DFT results

## rhombohedral Sr3Ta2O8 in R-3m, -2% axial strain in the [1-100] direction
PBEsol results
remark: doubtful: the cells may differ in a second way, such as a distortion that only some of them made, so their differences needn't come from the stated change
hole mass (harmonic mean over directions): 2.206 m_e
energy relative to the unstrained cell: 1.214 meV/atom
uniaxial stress, positive in tension: -1.454 GPa

## K2InBiI6 in R3
PBEsol results
hole mass (harmonic mean over directions): 0.161 m_e